Q: What does PET-OMAD-S (machine-learned potential) give for Pb2HfTaO6 (P4/mmm) (-1% biaxial strain in the (001) plane)?
A: The energy relative to the unstrained cell is 3.339 meV/atom and the mean in-plane stress, positive in tension is -4.038 GPa.

Q: What does PBEsol give for PtNa2H6 (#225) (+1% biaxial strain in the (001) plane)?
A: The energy relative to the unstrained cell is 0.213 meV/atom and the mean in-plane stress, positive in tension is 0.489 GPa.

Q: What does PBE give for Al2O3 (#33) (-2.4% biaxial strain in the (010) plane)?
A: The energy relative to the unstrained cell is 12.96 meV/atom and the mean in-plane stress, positive in tension is -9.223 GPa.

Q: What does LDA give for In3GaSbAs3 (R3m) (+1% biaxial strain in the (0001) plane)?
A: The energy relative to the unstrained cell is 2.092 meV/atom and the mean in-plane stress, positive in tension is 1.182 GPa.

Q: What does PET-OMat-S (machine-learned potential) give for TiNbBa2O6 (#123) (+6.75% shear strain between [100] and [001])?
A: The energy relative to the unstrained cell is 18.52 meV/atom and the shear stress is 6.438 GPa.

Q: What does PBEsol give for a freestanding sheet of WS2 (+1% biaxial strain in its plane)?
A: The energy relative to the unstrained cell is 3.052 meV/atom and the mean in-plane stress, positive in tension is 1.723 N/m.

Task: estimate the MEAM (force field) result for CoFe2Mn (#166) (+1% uniaxial strain along [11-20]).
Answer: energy relative to the unstrained cell 0.537 meV/atom and uniaxial stress, positive in tension 1.426 GPa

Task: estimate the MACE-MPA-0 (machine-learned potential) result for YTiGe (P4/nmm) (+1.2% biaxial strain in the (001) plane).
Answer: energy relative to the unstrained cell 3.216 meV/atom and mean in-plane stress, positive in tension 2.020 GPa